r2SCAN+rVV10 predicts that a free-standing (001) film of 4 cation layers cut from polar orthorhombic (Pca21) HfO2 (polar axis c, with 2 H2O taken up on each face and 1 × (H⁺ taken off on the positive face and H⁺ added on the negative face) per 26 Å² cell) (remark: not checked against measurements) has an avg. bond length (cation layer no. 1 from the +P surface) of 2.128 Å, an avg. bond length (cation layer no. 2 from the +P surface) of 2.132 Å, an avg. bond length (cation layer no. 3 from the +P surface) of 2.132 Å and an avg. bond length (cation layer no. 4 from the +P surface) of 2.128 Å.

r2SCAN+rVV10 predicts that a free-standing (111) film of 3 cation layers cut from monoclinic (P21/c) Hf0.5Zr0.5O2 (Hf and Zr in alternate planes, bare) (remark: not checked against measurements) has an average nearest-neighbour bond length in cation plane 1 counted inwards from the surface (mean of upper and lower faces) of 2.106 Å and an average nearest-neighbour bond length in cation plane 2 counted inwards from the surface (mean of upper and lower faces) of 2.128 Å.

r2SCAN+rVV10 gives a free-standing (101) film of 4 cation layers cut from tetragonal (P42/nmc) ZrO2 (indexed on a 3.6 × 3.6 × 5.2 Å cell, bare) (remark: not checked against measurements) an average nearest-neighbour bond length in cation plane 1 counted inwards from the surface (mean of upper and lower faces) of 2.161 Å and an average nearest-neighbour bond length in cation plane 2 counted inwards from the surface (mean of upper and lower faces) of 2.165 Å.